First-principles data

r²SCAN predicts that Nb13Ge3 (1 1 0) [Fm-3, #202] has a surface energy of 2.3 J m-2.
r²SCAN gives InCrO3 (01-12) [R-3, #148] a surface energy of 1.4 J m-2.
r²SCAN gives the (100) surface of spinel MgGa2O4 [Fd-3m] (remark: may be polar) a surface energy of 2.1 J m-2.
r²SCAN predicts that the (110) surface of Rh4Si3As [Cmc21] has a surface energy of 1.4 J m-2.